Formula	Space group	Theory	Theoretical bandgap [eV]
Cd16PdTe16	R3m, No. 160	DFT-HSE06	1.08
Hf3RuSi3	Cmcm, No. 63	DFT-r2SCAN	0.00
BaAg2O4	I4_1/a, No. 88	DFT-HSE06	2.47
Na2BaHgTe2	P-3m1, No. 164	G0W0 with spin-orbit coupling	2.09
HfTi4N5	R-3m, No. 166	DFT-r2SCAN	0.00
Na5WSbSe8	P-4	DFT-HSE06	2.04
Zn3Be13O16	I-43m, No. 217	DFT-HSE06	6.77
Al31Bi2Sb15As16	P1, No. 1	HSEsol	0.82